Calculated properties

With B2GP-PLYP-D3(BJ)//ωB97X-D3(BJ), we obtain for the gas-phase electron-impact dissociative ionization e + GeH3(SiH3) → GeH2(SiH3)⁺ + H + 2e (remark: not checked against measurements) a thermochemical threshold energy at 0 K of 10.82 eV.

With PBE0-D3(BJ)//ωB97X-D3(BJ), we obtain for the gas-phase DEA reaction ZrCl3Br + e⁻ → ZrCl3⁻ + Br (remark: not checked against measurements; a ground state's spin is unsure) a thermochemical threshold energy at 0 K of 2.92 eV.

Calculations on the gas-phase dissociative ionization e⁻ + Pd(allyl)H → PdH + allyl⁺ + 2 e⁻ with r²SCAN-D4//ωB97X-D3(BJ) (remark: not checked against measurements) yield a thermochemical threshold energy at 0 K of 10.51 eV.

Calculations on the gas-phase dissociative ionization e⁻ + tBuCl → CH3CCl(CH2)CH3⁺ (rearranged) + H + 2 e⁻ (parent molecule: tert-butyl chloride) with CCSD(T)//ωB97X-D3(BJ) yield a thermochemical threshold energy at 0 K of 11.40 eV.

Calculations on the gas-phase ion-pair formation e⁻ + RhCp(CO)(PF3) → RhCp(CO)⁺ + PF3⁻ + e⁻ with B2GP-PLYP-D3(BJ)//ωB97X-D3(BJ) (remark: not checked against measurements) yield a thermochemical threshold energy at 0 K of 9.87 eV.

Calculations on the gas-phase dissociative electron attachment e⁻ + SnCl2(NH2) → SnCl2⁻ + NH2 with B2GP-PLYP-D3(BJ)//ωB97X-D3(BJ) (remark: not checked against measurements) yield a thermochemical threshold energy at 0 K of -0.38 eV.

With CCSD(T)//ωB97X-D3(BJ), we obtain for the electron-capture-induced dissociation of vapor-phase Au(PF3) into PF3 and Au⁻ (remark: not checked against measurements) a thermochemical threshold energy at 0 K of -1.53 eV.

With ωB97M-V//ωB97X-D3(BJ), we obtain for the gas-phase dissociative electron attachment e⁻ + GeMe2I2 → GeMeI2⁻ + CH3 (remark: not checked against measurements) a thermochemical threshold energy at 0 K of 0.07 eV.

With ωB97M-V//ωB97X-D3(BJ), we obtain for the gas-phase electron-impact dissociative ionization e + YI2 → YI⁺ + I + 2e (remark: not checked against measurements; includes a large, rough spin-orbit shift) a thermochemical threshold energy at 0 K of 9.91 eV.

Calculations on the gas-phase electron-impact dissociative ionization e + YI3 → YI2⁺ + I + 2e with ωB97M-V//ωB97X-D3(BJ) (remark: not checked against measurements) yield a thermochemical threshold energy at 0 K of 10.32 eV.

With ωB97M-V//ωB97X-D3(BJ), we obtain for the gas-phase dissociative ionization e⁻ + CoMe(CO)3 → CoMe(CO)2 + CO⁺ + 2 e⁻ (remark: not checked against measurements; the double hybrid and the other functionals disagree; a ground state's spin is unsure) a thermochemical threshold energy at 0 K of 14.99 eV.

Calculations on the gas-phase dissociative ionization e⁻ + Ru(allyl)Cl(CO)3 → Ru(allyl)(CO)3⁺ + Cl + 2 e⁻ with PBE0-D3(BJ)//ωB97X-D3(BJ) (remark: not checked against measurements) yield a thermochemical threshold energy at 0 K of 10.22 eV.

With PBE0-D3(BJ)//ωB97X-D3(BJ), we obtain for the gas-phase EI fragmentation pathway POCl3 + e⁻ → POCl2 + Cl⁺ + 2e⁻ (remark: not checked against measurements) a thermochemical threshold energy at 0 K of 16.59 eV.

Calculations on the C2F5⁻ + C2F5 channel of DEA to gaseous C4F10 (parent molecule: decafluorobutane) with PBE0-D3(BJ)//ωB97X-D3(BJ) (remark: not checked against measurements) yield a thermochemical threshold energy at 0 K of 1.80 eV.

With CCSD(T)//ωB97X-D3(BJ), we obtain for the gas-phase ion-pair formation e⁻ + TeS → Te⁺ + S⁻ + e⁻ (remark: not checked against measurements) a thermochemical threshold energy at 0 K of 9.96 eV.

Calculations on the gas-phase ion-pair formation e⁻ + SnH3(iPr) → SnH2(iPr)⁺ + H⁻ + e⁻ with r²SCAN-D4//ωB97X-D3(BJ) (remark: not checked against measurements) yield a thermochemical threshold energy at 0 K of 9.42 eV.